Simulation summary

Within LDA, fcc platinum is found to have a polarization-averaged intraband plasma energy of 9.066 eV and a product of resistivity and electron mean free path, averaged over directions of 3.393 10⁻¹⁶ Ω m². In experiments on it, the plasma energy is 5.1 eV.